Simulation summary

ωB97M(2)//PBE0-D3(BJ) predicts that the gas-phase reaction RuCp2 + NH3 → RuCp(NH2) + CpH (remark: not checked against measurements) has a ΔrH(298 K) of 325.3 kJ mol⁻¹.